Calculated properties

an extra Ir atom in amorphous sp²-bonded BN, mean over cells' lowest sites by HSE06 on r2SCAN geometries (remark: not checked against measurements; the glass is a bond-switching model; the guest binds to a flaw of the glass in some cells) => donor level (+/0) above Ev 1.18 eV, acceptor level (0/-) above Ev 1.89 eV
monoclinic HfO2 (P21/c), Sr on Hf's site next to a vacancy of O, on the O site with 3 Hf neighbours at a mean 2.08 Å, net spin 0 μB at charge 0 and 1 μB at charge -1 by r2SCAN (remark: this method missed its lab check) => acceptor level (0/-) above Ev 3.55 eV, acceptor level (0/-) below Ec 1.03 eV
α-quartz SiO2 (P3221), Ga on Si's site next to Mg on Si's site, in its lowest form at each charge by HSE06 (remark: not checked against measurements) => acceptor level (0/-) above Ev 2.44 eV
wurtzite AlN (P63mc), Ag on Al's site, net spin 1 μB at charge -1 and 0 μB at charge -2 by r2SCAN (remark: this method missed its lab check) => double acceptor level (-/2-) above Ev 2.07 eV, double acceptor level (-/2-) below Ec 2.84 eV
tetragonal TiPbO3 (P4mm), Pt dopant on a Ti site (Pt_{Ti}) by HSE06 (remark: spin-orbit coupling matters here, and is left out; less sure for a partly filled d or f shell; the host's gap is unsure) => donor level (+/0) above Ev 0.21 eV, donor level (+/0) below Ec 2.91 eV, transition level (0/2-) above Ev 1.66 eV, transition level (0/2-) below Ec 1.46 eV, transition level (2-/4-) above Ev 2.15 eV, transition level (2-/4-) below Ec 0.96 eV
monoclinic ZrO2, As dopant on an O site (As_{O}), 4-fold Zr-coordinated O site, mean distance 2.21 Å, total magnetic moment 0 μB for q = +5 and 1 μB for q = +4, metastable configuration for q = +5 by HISS (remark: it has rearranged away from the named sites; one charge is never the lowest (negative U); an unsure charge correction; this method missed its lab check) => transition level (5+/4+) above Ev 2.29 eV, transition level (5+/4+) below Ec 3.85 eV
α-AlF3 (R-3c), interstitial Mn by DD-RSH-CAM (remark: a lower state may be missing; less sure for a partly filled d or f shell; the carriers may be the host's own; a charge may not be stable; the host's gap may be too wide; the guest may have taken a host atom's site; this method missed its lab check) => triple donor level (3+/2+) above Ev 2.37 eV, triple donor level (3+/2+) below Ec 13.16 eV
zinc-blende ZnS (F-43m), Sb on Zn's site by G₀W₀@r2SCAN + r2SCAN relaxation energies (remark: a charge may not be stable; an unsure finite-size correction; the host's gap may be too narrow; not converged with the cell's size; not checked against measurements) => triple donor level (3+/2+) above Ev 0.32 eV
B-Nb2O5 (C2/c), Se on O's site, on the 8f site with 2 Nb neighbours at a mean 1.94 Å by G₀W₀@r2SCAN + r2SCAN relaxation energies (remark: the host's gap is unsure; not converged with the cell's size; not checked against measurements) => transition level (2+/0) above Ev 2.67 eV
YAG (Al5Y3O12) (Ia-3d), Br dopant on an O site (Br_{O}) by HSE06 (remark: a lower state may be missing; the carriers may be the host's own; a charge may not be stable; the host's gap may be too narrow; this method missed its lab check) => triple donor level (3+/2+) above Ev 0.52 eV, triple donor level (3+/2+) below Ec 5.76 eV
Si2CN4 (Aea2), Pt dopant on a C site (Pt_{C}) by G₀W₀@r2SCAN + r2SCAN relaxation energies (remark: spin-orbit coupling matters here, and is left out; less sure for a partly filled d or f shell; an unsure finite-size correction; the carriers may be the host's own; a charge may not be stable; the host's gap may be too narrow; not converged with the cell's size; not checked against measurements) => transition level (3-/4-) above Ev 6.08 eV
ZnGaInO4 (P2/m), Si-F pair (Si_{Ga}–F_{i}), no cation disorder, net spin moment per supercell 2 μB in charge state +2 and 1 μB in charge state +1 by DD-r2SCAN (remark: the same atoms are lower as another defect; the pair isn't bound at some charges) => double donor level (2+/+) above Ev 0.80 eV, double donor level (2+/+) below Ec 3.29 eV